bare MgO(100) surface, ordered monolayer of the thiol C8H18S (R-SH → RS* + H*, R = octyl, H* on a surface anion), surface density 3.25 molecules per nm², 2 in each cell / BEEF-vdW on rev-vdW-DF2 geometries (remark: this kind of calculation missed its lab check; such changes were mostly too negative; protons moved, so the layer isn't quite the equation's product) / work function shift ΔΦ on coating (vacuum-level step, excluding band bending) 0.91 eV
wurtzite-type Al$_{0.67}$Sc$_{0.33}$N(0001) capacitor with Ti-terminated TiN(111) electrodes at zero bias, d = 8 cation planes, chain-ordered alloy, rock-salt TiN strained to the film, ideal abrupt interfaces, one domain, Nb for the metal of the first electrode plane at the top interface, polarized toward the top interface / RPBE on r2SCAN+rVV10 geometries (remark: not checked against measurements; the electrode is strained by up to 5.6%) / change of the top interface's conduction-band barrier relative to the unmodified interface -0.12 eV
bixbyite indium(III) oxide, Ge atom occupying an In lattice site next to a Zn atom occupying an In lattice site, charge +1, spin 1/2, on the In site with 6 O at a mean 2.18 Å and the In site with 6 O at a mean 2.19 Å, about C1 symmetry, nucleus: In with 6 O at 2.16 to 2.26 Å, 2.26 Å from the atom with the most spin / DD-PBE0 on HSE06 geometries (remark: a lower, rearranged state exists) / ¹¹⁵In nuclear quadrupole coupling constant 162 MHz / local spin population from Voronoi analysis -0.005 electrons
bare GaN(10$\bar{1}$0) surface, ordered monolayer of the phosphonic acid C11H26NO3P (R-PO(OH)2 → RPO3H* + H*, R = 11-aminoundecyl, H* on a surface anion), surface density 2.43 molecules per nm², 2 in each cell / rev-vdW-DF2 (remark: this kind of calculation missed its lab check; protons moved, so the layer isn't quite the equation's product) / adlayer thickness from the outermost atom of the uncoated surface to that of the adsorbates, disregarding hydrogen 9.4 Å
4H-silicon carbide, Sc atom occupying a Si lattice site next to a Sc atom occupying a Si lattice site, 4H polytype, charge -1, spin 1/2, on the quasi-cubic site of Si and the quasi-cubic site of Si, about C1 symmetry, nucleus: C with 4 Si at 1.89 to 1.92 Å, 3.02 Å from the atom with the most spin / HSE06 / isotropic ¹³C hyperfine coupling constant 9.25 MHz / dipolar ¹³C hyperfine coupling constant T (A∥ = a$_{iso}$ + 2T) 3.82 MHz / local spin population from Voronoi analysis 0.033 electrons / PAW-sphere s spin population of the atom 0.002 electrons / PAW-sphere p spin population of the atom 0.019 electrons
amorphous multicomponent oxide with In, Ga and Zn cations in a mole ratio of 2:3:1, O atom (bonded to 2 In, 1 Ga and 1 Zn; 2.79 Å from the defect) at interstitial H (charge +1; as a hydroxyl; nearest metals Ga at 2.3 Å, Ga at 2.6 Å, In at 2.6 Å, In at 3.0 Å and Ga at 3.0 Å) / LAK on r2SCAN geometries (remark: such values missed their lab check; a learned potential made the glass) / ¹⁷O quadrupolar coupling constant C_Q 1.61 MHz
hexagonal wurtzite-phase CdS, space group P6₃mc (No. 186), with In on 6.25% of the Cd sites (1.2×10^21 cm^-3), periodically arranged neutral impurities, cell dimensions from r2SCAN+rVV10 for the undoped crystal, no spin-orbit interaction / HSE06 on r2SCAN geometries (remark: not checked against measurements; the Fermi level is uncertain) / Fermi level position above the CBM 1.295 eV
unpassivated (10$\bar{1}$0) face of wurtzite ZnO, ordered monolayer of the phosphonic acid C2H7O3P (R-PO(OH)2 → RPO3H* + H*, R = ethyl, H* on a surface anion), surface density 2.98 molecules per nm², 1 in each cell / rev-vdW-DF2 / avg. no. of bonds to substrate 2 per molecule / mean molecule–substrate oxygen–zinc bond distance 1.96 Å